Simulation summary

[DFT-r2SCAN] CsK2At3 (space group P-3m1), (11-20) surface, 10.4 Å film: electron affinity = 1.83 eV
[HISS] Cu2CdSiS2Se2 (space group Fmm2), (110) surface, 11.1 Å film: electron affinity = 4.73 eV
[r²SCAN+SOC] Ga2PAs (space group P21/m), (010) surface, 17.6 Å film: electron affinity = 4.21 eV
[HISS+SOC] BrHIY (space group P-3m1, No. 164), 2D form, 1L (remark: doubtful): electron affinity = 2.25 eV
[PBEsol+D3(BJ)] In3Al2P3Sb2 (space group Cm), (010) surface, 8.4 Å film: electron affinity = 4.03 eV
[DFT (LDA)] CaF4H2 (space group Fddd, No. 70), (0 1 0)-oriented surface, 5.0 Å thick: electron affinity = 2.02 eV
[DFT-PBEsol] AlAsGaN (space group Pmn21, No. 31), (1 0 0)-oriented surface, 6.9 Å thick: electron affinity = 3.88 eV
[DFT (LDA)] Pb3Se4Sn (space group I4/mmm, No. 139), (1 0 0)-oriented surface, 12.1 Å thick: electron affinity = 3.76 eV
[DFT-PBEsol] ScSe2, yttrium at the scandium position in a sheet, site fraction 1/12: electron affinity = 4.39 eV
[DFT-PBEsol] NaNdSe2 (space group R-3m, No. 166), (11-20)-oriented surface, 6.3 Å thick: electron affinity = 3.90 eV
[HISS] AlInO3, (100) thin film, roughly 10 angstroms thick, using the ordered phase's crystallographic axes, outermost oxygen atoms replaced by selenium: electron affinity = 4.14 eV
[DFT-HSE06] INbO2, bromine at the iodine position in a sheet, dopant: Br, 25% (remark: doubtful): electron affinity = 4.64 eV
[DFT-r2SCAN] ordered CdS0.5Se0.5 (space group I41/amd, No. 141), (1 1 0)-oriented surface, 7.8 Å thick: electron affinity = 4.75 eV
[r²SCAN+rVV10] C2MnO6 (space group R-3, No. 148), 2D form, 1L: electron affinity = 5.72 eV
[DFT (LDA)] CdGe2O6Sn (space group C2/c, No. 15), (0 0 1)-oriented surface, 10.5 Å thick: electron affinity = 4.42 eV
[DFT-HSE06] nickel diselenide (NiSe2), 2D form: electron affinity = 4.72 eV